Computed values

compound, system, theory, remark, result
reaction TiCpNCl2* → TiCpCl2* + N* on N/Ti-terminated TiN(100), -, r2SCAN+rVV10//rev-vdW-DF2, this method puts whole depositions too far uphill, reaction energy (each species adsorbed separately) 1.67 eV
the reaction Ir(CH2CHCH2)2* → Ir(CH2CHCH2)(CH2CHCH)* + H* on Si-terminated IrSi(011) (axes b < a < c), -, optB88-vdW//rev-vdW-DF2, this method puts whole depositions too far uphill, reaction energy (each species adsorbed separately) 0.08 eV
Re(0001) with a terrace Br density of 3.8 per nm², "etch step *ReBr2 + *Br → ReBr3(g) (the Re is an adatom, and takes Br from the terrace), 1.05 nm² cell", r2SCAN+rVV10, not checked against measurements; other bonds change too, "reaction energy (to the adsorbed products, before desorption) 0.90 eV"
NbCl3(ads) → NbCl2(ads) + Cl(ads) on Si-terminated NbSi2(10-12), -, RPBE//rev-vdW-DF2, this method puts whole depositions too far uphill; the surface itself rearranges, reaction energy (each species adsorbed separately) 0.25 eV